We ran HISS on a Zn–vacancy defect pair (Zn_Ga–V_Ga) in alpha-GaN (overall spin moment 2 μB when the defect charge is -2, 1 μB when it is -3, metastable arrangement when it is -3) (remark: the pair isn't bound at some charges; such values missed their lab check) and found that its relaxation energy (charge -2, from the geometry of charge -3) is 0.70 eV, its Huang Rhys factor (charge -2, from the geometry of charge -3) is 16, its effective phonon energy (charge -2, along the -2/-3 configuration coordinate) is 39 meV, its relaxation energy (charge -3, from the geometry of charge -2) is 0.74 eV, its Huang Rhys factor (charge -3, from the geometry of charge -2) is 16 and its effective phonon energy (charge -3, along the -2/-3 configuration coordinate) is 42 meV.
When a Ga atom (bonded to 4 O; 3.04 Å from the defect) at an O vacancy holding one H (charge +1; as H on metal; the missing O was bonded to 1 In and 2 Ga; nearest metals Ga at 1.7 Å, In at 2.7 Å, Ga at 2.9 Å, Ga at 3.0 Å and Zn at 3.1 Å) in a-In–Ga–Zn–O with cation ratio In:Ga:Zn = 1:2:1 is calculated with HSE06 on r2SCAN geometries (remark: such values missed their lab check; a learned potential made the glass), the quadrupole coupling C_Q of ⁷¹Ga is 19.3 MHz.
We ran r2SCAN+rVV10 on rescaled r2SCAN geometries on the B interstitial (B_i) in trigonal Al3Ni2 (space group P-3m1) (B pushes one Ni aside and takes its lattice position, B2H6/H2 atmosphere at 1 bar of each gas, barring compound formation) (remark: not checked against measurements; the lowest interstitial has a host atom off its site, which may take a high barrier to reach; in the undisturbed crystal it would dissolve less, bind to vacancies more strongly and perhaps move faster; beyond the dilute limit, so only a formal value) and found that its log10 of the solubility in B atoms per host atom (800 °C) is -0.5.
We ran PBEsol on r2SCAN geometries on a Fe atom occupying an Al lattice site (Fe_Al) in cubic AlOs (space group Pm-3m) (element-rich limits at μi = μi(pure element) or where a vacancy formation energy reaches zero, other compounds neglected) (remark: not checked against measurements) and found that its solution energy (Os-rich, Fe from bulk Fe) is 0.26 eV and its solution energy (Al-rich, Fe from bulk Fe) is 0.97 eV.
When a Cl atom (in Cl3Ti; bonded to Ti) of the adsorbed product of the step TiCl4 → TiCl3* + Cl* on clean AlN(10-10) surface (θ = 1.08 nm⁻²) is calculated with r2SCAN ΔSCF on r2SCAN+rVV10 geometries (remark: its lab check passed, but had no case like this; the product may have lower forms), the core-level Cl 2p3/2 binding energy (from the vacuum level of the adsorbate-free surface, calibrated to one measured line) is 202.96 eV.
When an O atom (bonded to 3 In and 1 Zn; 2.40 Å from the defect) at interstitial H (charge -1; as H on metal; nearest metals In at 1.8 Å, In at 2.0 Å, Zn at 2.5 Å, Zn at 2.7 Å and In at 2.9 Å) in a-In–Ga–Zn–O with cation ratio In:Ga:Zn = 5:1:3 is calculated with DFT (r2SCAN) (remark: not checked against measurements; a learned potential made the glass; usually not the lowest form at this charge; without the cell's charged background, about 0.2 eV higher per unit of positive charge; with the core hole its sign may differ), the initial-state O 1s binding-energy shift (relative to its element's mean in the defect-free film) is -0.15 eV and the initial-state O 1s binding-energy shift (relative to the same atom without the defect) is -0.36 eV.
We ran DD-PBE0 on HSE06 geometries on an Au atom occupying a Ga lattice site (Au_Ga) in zinc-blende GaAs (space group F-43m) (charge 0, spin 1, about C3v symmetry, nucleus: Ga with 4 As at 2.43 to 2.46 Å, 3.97 Å from the atom with the most spin, mean of 3 alike) (remark: the ground state is unsure; sensitive to the k-mesh) and found that its net spin on the atom (in its Voronoi cell) is 0.013 electrons.
When the cleavage of the Si–Sn bond by aqueous HF2⁻ in the SiH2(OH)-SnH3 cluster model of SiGeSn (extra explicit waters: 3, etchant: 1 M, mechanism: associative) is calculated with ωB97M-V/SMD//B3LYP-D4 (remark: this method missed its lab check; the change with temperature is unreliable; rough, as its top isn't a saddle), the Gibbs energy barrier at 80 °C (largest rise from the reactants or any minimum reached first) is 50.7 kJ/mol and the log10 of the Eyring rate per bond in s⁻¹ (80 °C, 1 mol/L of etchant) is 5.4.
When an O atom (bonded to 3 Ga; to 2 Ga and 1 Zn without the defect; 2.98 Å from the defect) at an O vacancy holding two H (charge +2; as one H on metal and a hydroxyl; the missing O was bonded to 2 Ga and 1 Zn; nearest metals Ga at 1.7 Å, Zn at 2.0 Å, Ga at 2.5 Å, Zn at 2.9 Å and Ga at 3.1 Å) in amorphous Ga-Zn oxide (Ga:Zn = 2:1) is calculated with LAK on r2SCAN geometries (remark: such values missed their lab check; a learned potential made the glass; includes a lasting rearrangement of the glass), the quadrupole coupling C_Q of ¹⁷O is 4.86 MHz.
We ran DFT (r2SCAN) on a Ni atom occupying a C lattice site (Ni_C) in cubic ZrC (space group Fm-3m) (element-rich limits at μi = μi(pure element) or where a vacancy formation energy reaches zero, other compounds neglected) (remark: not checked against measurements) and found that its solution energy (Zr-rich, Ni from bulk Ni) is 2.07 eV and its solution energy (C-rich, Ni from bulk Ni) is 3.22 eV.
We ran rev-vdW-DF2//r2SCAN+rVV10 on hexagonal La2O3(0001) with 1.7 HF nm⁻² adsorbed on the initially clean surface (1.20 nm² slab cell) (remark: a rebuilt layer, which a real surface needn't reach) and found that its shift of the vacuum level from the unmodified surface (against the potential deep in the slab) is -0.09 eV.
We ran HISS on a Zn–H defect pair (Zn_Al–H_i) in sapphire (Al2O3) (net spin moment: 1 μB for charge +1, 0 μB for charge 0) (remark: such values missed their lab check) and found that its emission width at 0 K (electron capture at charge +1) is 0.73 eV.